Calculated properties

formula	system	theory	remark	solute segregation energy, referenced to a substitutional site in bulk W (negative values favour segregation) [eV]
Al solute atom in the [001]-tilt Σ5 (210) symmetric grain boundary of bcc W	solute on the W site 2.4 Å away from the interface plane, boundary area of 0.90 nm² per solute atom	DFT-r2SCAN	this method missed its lab check	-0.35